(011)-oriented orthorhombic Y<sub>4</sub>MgZn<sub>3</sub> surface (space group Pmmm, no. 47), terminated by Y (out of YMg) over YZn by r2SCAN -> E<sub>vac</sub> − E<sub>F</sub> 3.05 eV
(001)-oriented monoclinic sodium tetrahydroxozincate surface (space group P2<sub>1</sub>/c, no. 14), terminated by H (out of OH) over O, H, Na, O (out of OH) and Zn by r2SCAN -> isotropic part of the surface stress tensor (positive for tension) 0.1 N/m
α-alumina, nearest-neighbor Si<sub>Al</sub>–V<sub>Al</sub> pair by HSE06 (remark: Si_Al–v_Al can rearrange into a lower defect) -> (+/0) CTL above the VBM 1.18 eV, (+/0) CTL below the CBM 6.92 eV, (0/-) CTL above the VBM 1.34 eV, (0/-) CTL below the CBM 6.77 eV, (-/2-) CTL above the VBM 1.65 eV, (-/2-) CTL below the CBM 6.46 eV
rhombohedral Ba<sub>3</sub>SrZn<sub>2</sub>W<sub>2</sub>O<sub>12</sub> (space group R3m, no. 160), F<sub>O</sub> defect, on the 9b lattice site at 0.17, 0.83, 0.58 by r²SCAN with HSE06 band edges (remark: further charges may be stable) -> zero-phonon energy for hole capture at a centre of charge 0 3.67 eV, reorganization energy for hole capture by the q = 0 defect 0.99 eV, average phonon energy ⟨ħω⟩ for hole trapping at a defect of charge 0 75 meV, HR factor S, lower limit (h⁺ capture, charge state 0) 13.2, classical hole capture barrier from the configuration coordinate diagram (initial charge 0) 1.81 eV, peak emission energy E<sub>em</sub> for hole capture at charge 0 (if radiative) 2.68 eV
triclinic C<sub>28</sub>H<sub>20</sub>Br<sub>2</sub>HgN<sub>8</sub>O<sub>2</sub> (space group P-1, no. 2), V<sub>H</sub> defect, Wyckoff site 2i, x = 0.21, y = 0.16, z = 0.21 by r²SCAN+rVV10 with HSE06 band edges -> zero-phonon line for electron capture in charge state +1 1.32 eV, Franck–Condon shift for electron capture at charge +1 0.68 eV, emission maximum assuming radiative electron capture by a center of charge +1 0.63 eV, spectral width of the emission at T = 300 K (e⁻ capture, initial q = +1) 0.48 eV
monoclinic Ta<sub>2</sub>WS<sub>6</sub> (space group C2/m, no. 12) by r²SCAN+rVV10 -> work function of the layer 5.58 eV, out-of-plane distance between a layer's outermost nuclei 3.23 Å, bulk interlayer spacing 6.08 Å, minimum interlayer atom–atom distance 3.50 Å
gallium phosphide, nearest-neighbor O<sub>P</sub>–Te<sub>P</sub> pair by HSE06 (remark: shallow levels aren't counted) -> highest stable charge state q<sub>max</sub> 2 e
orthorhombic yttrium orthoaluminate (space group Pnma, no. 62), Si<sub>Al</sub> defect by r²SCAN with HSE06 band edges -> (+/3-) CTL above the VBM 6.57 eV, (+/3-) CTL below the CBM 0.79 eV
rutile germanium dioxide (space group P4<sub>2</sub>/mnm, no. 136), nearest-neighbor Ga<sub>Ge</sub>–Ga<sub>Ge</sub> pair by HSE06 -> association energy for Fermi level at the valence band maximum (positive = bound) 0.24 eV, association energy for Fermi level in the middle of the gap (positive = bound) -0.37 eV, association energy for Fermi level at the conduction band minimum (positive = bound) -0.37 eV, association energy for neutral pair from neutral constituents (positive = bound) 0.24 eV
D019 Fe3Ge (space group P63/mmc) by r2SCAN -> enthalpy of formation -0.04 eV per atom
HfZrO4 (space group Pc), La on Zr's site next to Sc on Hf's site, an ordered alloy by PBE0 -> association energy for (La<sub>Zr</sub>–Sc<sub>Hf</sub>)<sup>0</sup> formed from La<sub>Zr</sub><sup>0</sup> + Sc<sub>Hf</sub><sup>0</sup> (positive = bound) 1.00 eV, association energy for (La<sub>Zr</sub>–Sc<sub>Hf</sub>)<sup>2-</sup> formed from La<sub>Zr</sub><sup>-</sup> + Sc<sub>Hf</sub><sup>-</sup> (positive = bound) -0.10 eV
rhombohedral Sc<sub>4</sub>Pd<sub>3</sub>Ga (space group R-3m, no. 166), neutral V<sub>Sc</sub> defect, 6c site (0, 0, 0.37), under Sc-rich conditions by r2SCAN -> defect formation energy 1.87 eV
(20-1)-oriented monoclinic Sc<sub>5</sub>SiS<sub>5</sub> surface (space group C2/m, no. 12), terminated by Sc<sub>2</sub>S<sub>3</sub> over Sc<sub>3</sub>SiS<sub>2</sub> and, on the other side, terminated by Sc<sub>3</sub>SiS<sub>2</sub> over Sc<sub>2</sub>S<sub>3</sub> by r2SCAN -> mean surface energy γ 0.69 J/m^2, directionally averaged mean tensile surface stress f 1.4 N/m
trigonal TiNbC (space group P3m1, no. 156) by r2SCAN -> minimum titanium–carbon bond distance d<sub>min</sub> 2.13 Å, minimum niobium–carbon bond distance d<sub>min</sub> 2.19 Å
(001)-oriented monoclinic Ba<sub>2</sub>Sc<sub>2</sub>(B<sub>2</sub>O<sub>5</sub>)(BO<sub>3</sub>)<sub>2</sub> surface (space group C2/c, no. 15), terminated by half a layer of Sc<sub>2</sub>O<sub>2</sub> over O, from the bulk band edges by r2SCAN -> ionization energy 5.35 eV
alpha-silicon nitride, Mg<sub>i</sub> defect by HSE06 (remark: further charges may be stable) -> zero-phonon energy for hole capture at a centre of charge +1 4.52 eV, reorganization energy for hole capture by the q = +1 defect 1.00 eV, average phonon energy ⟨ħω⟩ for hole trapping at a defect of charge +1 66 meV, HR factor S, lower limit (h⁺ capture, charge state +1) 15.1, classical hole capture barrier from the configuration coordinate diagram (initial charge +1) 3.10 eV, peak emission energy E<sub>em</sub> for hole capture at charge +1 (if radiative) 3.52 eV
(10-10)-oriented trigonal SrMoAsO<sub>6</sub> surface (space group P312, no. 149), terminated by As over 2 O, from the bulk band edges by HSE06 -> ionization energy 5.76 eV
orthorhombic La<sub>3</sub>GaO<sub>6</sub> (space group Cmc2<sub>1</sub>, no. 36), Zr<sub>La</sub> defect, Wyckoff position 4a at (0, 0.11, 0), chemical potentials most favourable to the defect by r²SCAN with HSE06 band edges -> midgap formation energy 0.64 eV
cubic Tb<sub>3</sub>Cu<sub>3</sub>Sb<sub>4</sub> (space group I-43d, no. 220), Sb<sub>i</sub> defect by r²SCAN with HSE06 band edges (remark: further charges may be stable; 4f levels left out) -> (+/0) CTL above the VBM 0.57 eV, (+/0) CTL below the CBM 0.01 eV
Cd7ZnTe8 (space group F-43m), Li on Zn's site by HSE06 -> (0/-) CTL above the VBM 0.08 eV, (0/-) CTL below the CBM 1.53 eV
tetragonal Ca<sub>2</sub>ZnN<sub>2</sub> (space group I4/mmm, no. 139), V<sub>Ca</sub> defect by r²SCAN with HSE06 band edges (remark: further charges may be stable) -> zero-phonon line for electron capture in charge state +2 0.86 eV, Franck–Condon shift for electron capture at charge +2 0.31 eV, avg. phonon energy (e⁻ capture at q = +2) 65 meV, Huang–Rhys factor S (lower bound, electron capture, q = +2) 4.8, classical NMP barrier (e⁻ capture, initial charge state +2) 0.25 eV, emission maximum assuming radiative electron capture by a center of charge +2 0.55 eV
tetragonal lanthanum oxyfluoride (space group P4/nmm, no. 129), Sm<sub>La</sub> defect, growth conditions giving the lowest defect formation energy by r²SCAN with HSE06 band edges -> formation energy (charge 0, Fermi level at VBM) 0.21 eV, formation energy (charge -1, Fermi level at VBM) 5.74 eV
tetragonal Hg<sub>2</sub>SnSiAs<sub>4</sub> (space group I-4, no. 82), neutral V<sub>Sn</sub> defect, at the Sn-rich extreme by r²SCAN+rVV10 -> ΔE<sub>f</sub> without atomic relaxation 3.90 eV, change in total magnetic moment 0.0 μB
silicon, nearest-neighbor C<sub>Si</sub>–F<sub>i</sub> pair by r2SCAN -> (+/-) CTL above the VBM 0.60 eV